bare monoclinic-phase HfO2 (001) substrate, Cl atom (bonded to 2 Hf of the surface) of reacted SiCl4 (split into Cl3Si (on Hf and O) and Cl (on Hf)), 0.95 nm⁻² coverage
functional: r2SCAN on r2SCAN+rVV10 geometries
remark: the surface is metastable, as it has a lower form; includes a rearrangement of the slab; other products may be lower
atoms-in-molecules (AIM) charge on Cl in the ground state: -0.70 e
Q_Bader of Cl (final state, incl. core-hole charge): 0.03 e
core-hole-induced increase in the adsorbate's Bader electron count (overestimates CT): 0.21